Simulation summary

reaction TiCpCl3* → TiCpCl2* + Cl* on Si-terminated C54-TiSi2(111) precovered with 3.7 N(CH3)2 per nm², surface cell area 1.36 nm²; rev-vdW-DF2 (remark: the layer rearranges into a higher form than its reference, and a lower one may exist); Ti-Cl bond length in the transition state (breaking bond) 3.83 Å; transition-state imaginary-mode wavenumber with immobile slab atoms, sign dropped 20 cm⁻¹; q<sub>ads</sub>(TS), net Bader charge -0.83 e; ZPVE correction to the forward barrier height -0.02 eV